Simulation summary

Within r2SCAN+rVV10, SnZnLi₅Sb in R3m is found to have a net magnetization of 0.00 Bohr magnetons per atom.
Within r2SCAN+D4, (C₄H₆ON₃)(HSO₄) in Cc is found to have a net magnetization of 0.00 Bohr magnetons per atom.
Within r2SCAN, BiTl₂Pd₃Y₃ in Amm2 is found to have a net magnetization of 0.00 Bohr magnetons per atom.
Within PBE, Gd₃BO₃S₃ in P1̄ is found to have a net magnetization of 0.00 Bohr magnetons per atom.
Within HSE06, Hf₅Lu₂O₁₃ in C2 is found to have a net magnetization of 0.00 Bohr magnetons per atom.
Within r2SCAN, Rb₃NbO₈ in I4̄2m is found to have a net magnetization of 0.00 Bohr magnetons per atom.
V₃Fe₇O₁₆ in Cm was studied in r2SCAN+U, where its net magnetization equals 0.50 Bohr magnetons per atom.
GdLiO₂ in Pnma was studied in r2SCAN, where its net magnetization equals 0.00 Bohr magnetons per atom.